Simulation summary

| Crystal | Case | Method | Remark | Thermochemical reaction threshold ΔE(0 K) [eV] |
|---|---|---|---|---|
| gas-phase dissociative electron capture by La(SiH3)3 to give SiH3 and the rearranged La(SiH3)2⁻ anion | - | ωB97M-V//ωB97X-D3(BJ) | not checked against measurements | 0.58 |
| CoF2 + O⁺ + 2e⁻ channel in the electron ionization of gas-phase CoOF2 | - | ωB97M-V//ωB97X-D3(BJ) | not checked against measurements | 15.20 |
| gas-phase dissociative ionization e⁻ + nHexNH2 → CH3CH2CH2CH2CH2⁺ (rearranged) + CH2NH2 + 2 e⁻ | parent molecule: hexylamine | r2SCAN-D4//ωB97X-D3(BJ) | - | 10.02 |
| reaction GeH(GeH3)(g) + e⁻ → GeH⁺(g) + GeH3⁻(g) + e⁻ | - | B2GP-PLYP-D3(BJ)//ωB97X-D3(BJ) | not checked against measurements | 8.58 |
| the gas-phase dissociative ionization e⁻ + Rh(OMe)2 → Rh(OMe) + OCH3⁺ (rearranged) + 2 e⁻ | - | r2SCAN-D4//ωB97X-D3(BJ) | not checked against measurements | 10.69 |
| gas-phase dissociative ionization e⁻ + MoO2Me → Mo(O)Me⁺ + O + 2 e⁻ | - | r2SCAN-D4//ωB97X-D3(BJ) | not checked against measurements | 14.35 |
| gas-phase ion-pair dissociation e⁻ + GeHBr3 → GeBr3⁺ + H⁻ + e⁻ | - | B2GP-PLYP-D3(BJ)//ωB97X-D3(BJ) | not checked against measurements | 10.63 |
| the gas-phase dissociative ionization e⁻ + SnCl2(NEt2) → SnCl2 + NEt2⁺ (rearranged) + 2 e⁻ | - | PBE0-D3(BJ)//ωB97X-D3(BJ) | not checked against measurements | 6.23 |
| gas-phase dissociative electron attachment e⁻ + SnMe3(iPr) → SnMe3 + iPr⁻ | - | ωB97M-V//ωB97X-D3(BJ) | not checked against measurements | 2.94 |
| gas-phase ion-pair formation e⁻ + Si(OtBu) → Si⁻ + OtBu⁺ (rearranged) + e⁻ | - | r2SCAN-D4//ωB97X-D3(BJ) | not checked against measurements | 8.86 |
| Cl atom elimination from IrCl3(OH) upon gas-phase electron capture to leave the IrCl2(OH)⁻ anion | - | CCSD(T)//ωB97X-D3(BJ) | not checked against measurements | -0.69 |
| gas-phase dissociative ionization e⁻ + GeMe2Cl2 → GeMe2Cl + Cl⁺ + 2 e⁻ | - | ωB97M-V//ωB97X-D3(BJ) | not checked against measurements | 17.27 |